ωB97M-V/SMD//B3LYP-D4 with no outer waters predicts that the aqueous conversion of [Fe(C3H4N2)(OH)(H2O)4]⁺ (octahedral, quintet, ligand bound by 1 ring N, protonated at ring N) to [Fe(C3H4N2)(OH)(H2O)3]⁺ (trigonal bipyramidal, quintet, ligand bound by 1 ring N, protonated at ring N) (balanced by liquid water; ligand, in any protonation state: pyrazole) (remark: not checked against measurements) has a standard free energy change ΔG° at 25 °C of 5.3 kJ/mol.
RPBE//r2SCAN+rVV10 gives the etch step (*O)3Si(CH3) + HF(g) + NH3(g) → (*O)3SiF + CH4(g) + NH3(g) (HF replacing CH3, with NH3 as the proton's relay) on amorphous SiO2 with a surface Si-CH3 density of 4.1 nm⁻² (Si site with initial Si-O bond lengths of 1.62, 1.64 and 1.67 Å and Si-C of 1.85 Å, cleavage of the 1.85 Å bond, 1.45 nm² surface cell) (remark: not checked against measurements; may include the release of crowding strain; one patch of a glass that a learned potential made; one site of one small amorphous model) a reaction energy ΔE_r (free reactants → free products) of -1.66 eV, a reaction energy from separated reactants to adsorbed products of -1.61 eV and an E_des (both gaseous products together) of -0.05 eV.
scalar-relativistic MP2 predicts that an isolated neutral Zr–Tl atom pair (lowest-lying state found, measured from the free-atom dissociation limit) (remark: not checked against measurements; lacks spin-orbit coupling, which matters here; less sure, as one determinant describes the pair poorly) has an interaction potential at an internuclear distance of 2.2 Å of 1.327 eV and an interaction potential at an internuclear distance of 2.6 Å of -0.892 eV.
HSE06-D3(BJ)//r2SCAN+rVV10 predicts that the reaction [C2H3O2]* + Hf(OtBu)4 → OtBu* + [C2H3O2]Hf(OtBu)3 (Hf(OtBu)4 = tetrakis(tert-butoxo)hafnium) at a full inhibitor layer of acetic acid (bound by AcOH + NH2* → C2H3O2* + NH3; 4.3 per nm²), less one molecule per cell, on non-crystalline Si3N4 with 4.3 surface NH2 and 4.3 surface NH per square nanometer (1.16 nm² surface unit cell) (remark: not checked against measurements; an unconfirmed saddle; its edge-sharing tetrahedra may be unusually reactive; one patch of a glass that a learned potential made; the slab has a lower form) has a ΔE_TS (vs. separated reactants) of 2.19 eV.
r2SCAN+rVV10 predicts that 1L-In2S3 (α-In2Se3 type) (at +4% biaxial strain, uniform polarization reversal at fixed lattice, starting with the fourfold metal below and sixfold above, s is the path length over all atoms) (remark: not checked against measurements) has a change in electrostatic potential from the vacuum below to the vacuum above at s = 0.29 Å along the path of -1.56 V, a change in electrostatic potential from the vacuum below to the vacuum above at s = 0.59 Å along the path of -1.47 V, a change in electrostatic potential from the vacuum below to the vacuum above at s = 0.9 Å along the path of -1.37 V, a change in electrostatic potential from the vacuum below to the vacuum above at s = 1.2 Å along the path of -1.23 V, a change in electrostatic potential from the vacuum below to the vacuum above at s = 1.5 Å along the path of -1.02 V and a change in electrostatic potential from the vacuum below to the vacuum above at s = 1.82 Å along the path of -0.75 V.
ωB97M(2)//PBE0-D3(BJ) gives the gas-phase reaction MoF4 + SiH4 → MoHF3 + SiH3F (remark: not checked against measurements) a ΔH(298 K) of reaction of -40.9 kJ/mol.
r2SCAN with HSE06 band edges + a polaron self-interaction correction gives Na_Mg in MgAl2O4 spinel (remark: the host's gap may be too narrow; this method missed its lab check) a trap level E_t − E_v (-/0) of 2.00 eV and a trap depth E_c − E_t (-/0) of 5.18 eV.
PBEsol on HSE06 geometries gives Al_Ti in tetragonal SrTiO3 (Q = +1, S = 1, ~C1) (remark: some of the distortion may be the host's own) a sum of Al atomic spin populations of -0.01 electrons, a sum of O atomic spin populations of 2.14 electrons, a sum of Sr atomic spin populations of -0.02 electrons and a sum of Ti atomic spin populations of -0.11 electrons.